{"formula": "CoGaRh2", "sg": "P4/mmm, No. 123", "xc": "DFT (r2SCAN)", "electrons per atom (filled shells, Ga 4p)": 2.2, "band centre from the Fermi level (filled shells, Ga 4p) [eV]": -4.39}
{"formula": "MgZnO2", "sg": "I-42d", "xc": "DFT (r2SCAN)", "electrons per atom (filled shells, Zn 3d)": 9.9, "band centre from the valence band top (filled shells, Zn 3d) [eV]": -4.13, "electrons per atom (filled shells, O 2p)": 5.5, "band centre from the valence band top (filled shells, O 2p) [eV]": -2.15}
{"formula": "Ta3CoAl2C", "sg": "Fd-3m", "xc": "DFT (r2SCAN)", "electrons per atom (filled shells, C 2p)": 3.3, "band centre from the Fermi level (filled shells, C 2p) [eV]": -4.91}
{"formula": "RbTlGa2F8", "sg": "I-4", "xc": "DFT (r2SCAN)", "electrons per atom (filled shells, Ga 4s)": 0.4, "band centre from the valence band top (filled shells, Ga 4s) [eV]": -5.59, "electrons per atom (filled shells, Ga 4p)": 0.6, "band centre from the valence band top (filled shells, Ga 4p) [eV]": -3.63, "electrons per atom (filled shells, F 2p)": 5.6, "band centre from the valence band top (filled shells, F 2p) [eV]": -2.64}
{"formula": "C8H6O3W", "sg": "P21/c, No. 14", "xc": "r2SCAN+rVV10", "electrons per atom (filled shells, O 2p)": 4.4, "band centre from the valence band top (filled shells, O 2p) [eV]": -5.88}
{"formula": "PtRh2Se6Tl2", "sg": "C2/m, No. 12", "xc": "r2SCAN+rVV10", "electrons per atom (filled shells, Tl 6s)": 1.8, "band centre from the valence band top (filled shells, Tl 6s) [eV]": -5.53, "electrons per atom (filled shells, Tl 6p)": 1.0, "electrons per atom (filled shells, Pt 5d)": 8.5, "band centre from the valence band top (filled shells, Pt 5d) [eV]": -4.15, "electrons per atom (filled shells, Rh 4d)": 8.0}
{"formula": "As3ScSr3", "sg": "Cmce, No. 64", "xc": "r2SCAN+rVV10", "electrons per atom (filled shells, Sc 3d)": 1.8, "electrons per atom (filled shells, As 4s)": 1.7, "band centre from the valence band top (filled shells, As 4s) [eV]": -9.21, "electrons per atom (filled shells, As 4p)": 4.7, "band centre from the valence band top (filled shells, As 4p) [eV]": -1.13}
{"formula": "Al2Pd2Y", "sg": "P4/nmm, No. 129", "xc": "DFT (r2SCAN)", "electrons per atom (filled shells, Y 4d)": 1.9, "band centre from the Fermi level (filled shells, Y 4d) [eV]": -2.25, "electrons per atom (filled shells, Pd 4d)": 9.3, "band centre from the Fermi level (filled shells, Pd 4d) [eV]": -3.82, "electrons per atom (filled shells, Al 3p)": 2.2, "band centre from the Fermi level (filled shells, Al 3p) [eV]": -2.88}